DFT results

Crystal, Space group, System, Functional, E_form [eV]
CoRuAl2, "Fm-3m, #225", "neutral aluminum-on-cobalt antisite (Al_Co), 32-atom host supercell, chemical potentials taken from the elemental phases", SevenNet-l3i5 (machine-learned potential), 0.7
Zr2CN, "P-3m1, #164", "neutral missing carbon atom (v_C) (site 1 of 2), 36-atom host supercell, chemical potentials taken from the elemental phases", MACE-MPA-0 (machine-learned potential), 1.4